Computed values

1. bare RuAl(110), surface Ru atom (bonded to 6 Al and 4 Ru, and to S of the adsorbate; 0.1 Å above the adsorbate-free surface's top heavy atom; one of 2 alike) beside intact adsorbed SO2, coverage 1.00 per nm²: r2SCAN ΔSCF on r2SCAN+rVV10 geometries (remark: its lab check passed, but had no case like this) core-level Ru 3d5/2 binding-energy shift (relative to the substrate's own line) 0.19 eV, initial-state part of the Ru 3d5/2 shift (relative to the substrate's own line) 0.21 eV, final-state (screening) part of the Ru 3d5/2 shift (relative to the substrate's own line) -0.02 eV